Within DFT-PBEsol, InAlSb2 [Pmn21] (-0.75% biaxial strain in the (100) plane) is found to have an energy relative to the unstrained structure of 1.035 meV atom⁻¹ and a direction-averaged in-plane stress σ_ip (positive for tension) of -0.694 GPa.

Within EAM (force field), Cu3NiPt2 [P-3m1, no. 164] (+2% biaxial strain in the (0001) plane, other dimensions held) is found to have an energy relative to the unstrained structure of 10.63 meV atom⁻¹ and a direction-averaged in-plane stress σ_ip (positive for tension) of 6.490 GPa.

Ge5N8Si [Pm, no. 6] (+2% biaxial strain in the (100) plane) was studied in PET-OMAD-S (machine-learned potential), where its energy relative to the unstrained structure equals 10.16 meV atom⁻¹ and its direction-averaged in-plane stress σ_ip (positive for tension) equals 6.628 GPa.

Within DFT-PBEsol, AlGaLi2O4 [Pc, no. 7] (+1% biaxial strain in the (001) plane) is found to have an energy relative to the unstrained structure of 0.843 meV atom⁻¹ and a direction-averaged in-plane stress σ_ip (positive for tension) of 1.614 GPa.

Within DFT-PBEsol, Pt2SiSn [Pmn2_1, no. 31] (-2% biaxial strain in the (001) plane) (remark: doubtful) is found to have an energy relative to the unstrained structure of 10.49 meV atom⁻¹.

Within DFT-PBEsol, CoGeW [P-62m, no. 189] (-3% biaxial strain in the (10-10) plane) (remark: doubtful) is found to have an energy relative to the unstrained structure of 25.08 meV atom⁻¹.

Within DFT-PBEsol, CaZn2P2 [P-3m1] (+3% biaxial strain in the (10-10) plane) is found to have an energy relative to the unstrained structure of 14.90 meV atom⁻¹ and a direction-averaged in-plane stress σ_ip (positive for tension) of 4.307 GPa.

Al4As5Ga [R3m, no. 160] (+2.4% biaxial strain in the (0001) plane) was studied in DFT-PBE, where its energy relative to the unstrained structure equals 12.06 meV atom⁻¹ and its direction-averaged in-plane stress σ_ip (positive for tension) equals 3.320 GPa.

A sheet of CdHgBr4 (+0.8% uniaxial strain in its plane, at right angles to a shortest lattice vector) was studied in CHGNet 0.3.0 (machine-learned potential) (remark: doubtful: it relaxed to a cell whose proportions differ from the given one's by over 8%), where its energy relative to the unstrained structure equals 0.058 meV atom⁻¹ and its 2D uniaxial stress σ (positive in tension) equals 0.043 N/m.

GeSiW [P3_212, no. 153] (-0.75% uniaxial strain along [0001]) was studied in DFT-r2SCAN, where its energy relative to the unstrained structure equals 0.783 meV atom⁻¹ and its uniaxial stress (+ tensile, − compressive) equals -2.402 GPa.

Co4Ni2Ru [Cm, no. 8] (-1.6% biaxial strain in the (010) plane) was studied in PET-OMat-S (machine-learned potential), where its energy relative to the unstrained structure equals 6.598 meV atom⁻¹ and its direction-averaged in-plane stress σ_ip (positive for tension) equals -5.828 GPa.

NbP [I41md] (-3% biaxial strain in the (001) plane, other dimensions held) was studied in DFT-PBE, where its energy relative to the unstrained structure equals 47.68 meV atom⁻¹ and its direction-averaged in-plane stress σ_ip (positive for tension) equals -16.55 GPa.

AlGaIn6N8 [Pm, no. 6] (-1% biaxial strain in the (001) plane) was studied in DFT-PBE, where its energy relative to the unstrained structure equals 2.520 meV atom⁻¹ and its direction-averaged in-plane stress σ_ip (positive for tension) equals -2.619 GPa.

half-Heusler BiNiY (+1.5% biaxial strain in the (001) plane) was studied in r²SCAN+rVV10, where its energy relative to the unstrained structure equals 6.317 meV atom⁻¹ and its direction-averaged in-plane stress σ_ip (positive for tension) equals 2.964 GPa.

Ir5Sn7 [I4mm, no. 107] (-1.5% biaxial strain in the (001) plane) was studied in PET-OMAD-S (machine-learned potential), where its energy relative to the unstrained structure equals 8.401 meV atom⁻¹ and its direction-averaged in-plane stress σ_ip (positive for tension) equals -4.744 GPa.

Within rigid-ion Morse (force field), GeO4Sn [Pnc2, no. 30] (-3% biaxial strain in the (001) plane) is found to have an energy relative to the unstrained structure of 28.71 meV atom⁻¹ and a direction-averaged in-plane stress σ_ip (positive for tension) of -14.65 GPa.